DFT results

(001)-oriented CuTiSb surface (No. 139), film thickness 6.7 Å by r2SCAN => surface energy 0.82 J/m2
W6Mo (Fmmm), (100) surface, 7.9 Å film by PET-MAD-S 1.6 (machine-learned potential) => surface energy 4.13 J/m2
Hf4NbN4 (I4/m), (001) surface, 4.5 Å film by PBEsol => surface energy 1.89 J/m2
(100)-oriented CuIr₂La₂ surface (No. 71), film thickness 6.4 Å by PBEsol => surface energy 1.32 J/m2
(001)-oriented IrLaGe surface (No. 198), film thickness 9.7 Å by PBEsol => surface energy 1.32 J/m2
(110)-oriented NiIrTiSc surface (No. 216), film thickness 8.8 Å by MACE-MPA-0 (machine-learned potential) => surface energy 1.35 J/m2
(110)-oriented MnP-type NiGe surface, film thickness 4.3 Å by optB86b-vdW (remark: doubtful: it includes the strain energy of another functional's geometry) => surface energy 1.55 J/m2
(100)-oriented SnZrO₄ surface (No. 119), film thickness 7.9 Å by rigid-ion Morse (force field) => surface energy 1.91 J/m2
(001)-oriented HgRbBr₃ surface (No. 12), film thickness 15.3 Å by LDA (remark: doubtful: it includes the strain energy of another functional's geometry) => surface energy 0.12 J/m2
(100)-oriented Bi₂Sc₂Sr₂S surface (No. 139), film thickness 4.9 Å by PBEsol => surface energy 0.67 J/m2
(0001)-oriented Pt₂Te surface (No. 194), film thickness 17.4 Å by r2SCAN => surface energy 1.97 J/m2
(100)-oriented Bi₂SnAu surface (No. 59), film thickness 7.8 Å by PBEsol => surface energy 0.52 J/m2
(101̄0)-oriented Ga₃RhIr₂Mg₃ surface (No. 189), film thickness 12.6 Å by LDA (remark: doubtful: it includes the strain energy of another functional's geometry) => surface energy 1.91 J/m2
(100)-oriented TiAl3-type Ni₃Ta surface, film thickness 3.6 Å by r2SCAN => surface energy 2.96 J/m2
LaIrSn (P-62m), (10-10) surface, 12.9 Å film by MACE-MPA-0 (machine-learned potential) => surface energy 1.01 J/m2
(112̄0)-oriented Ga₂In₂BAs₅ surface (No. 160), film thickness 6.0 Å by HSE06 (remark: doubtful: it includes the strain energy of another functional's geometry) => surface energy 0.39 J/m2
(112̄0)-oriented Cu₂Ni₇ surface (No. 162), film thickness 4.3 Å by PBEsol => surface energy 2.51 J/m2
(010)-oriented ordered LaGa₀.₅Al₂.₅ surface (No. 38), film thickness 16.5 Å by r2SCAN => surface energy 1.20 J/m2
(100)-oriented MgBaS₂ surface (No. 62), film thickness 7.1 Å by HISS+SOC (remark: doubtful: it includes the strain energy of another functional's geometry) => surface energy 0.60 J/m2
(101)-oriented PtMo surface (No. 123), film thickness 6.8 Å by r2SCAN+SOC => surface energy 2.39 J/m2
(111)-oriented bcc Sr surface, film thickness 8.1 Å by PBEsol => surface energy 0.49 J/m2
InGa3 (I4/mmm), (100) surface, 4.1 Å film by r2SCAN => surface energy 0.55 J/m2
(010)-oriented Ba₄PI₅ surface (No. 12), film thickness 9.7 Å by optB88-vdW (remark: doubtful: it includes the strain energy of another functional's geometry) => surface energy 0.42 J/m2
Zr2InAl (I-4m2), (100) surface, 6.2 Å film by PBEsol => surface energy 1.72 J/m2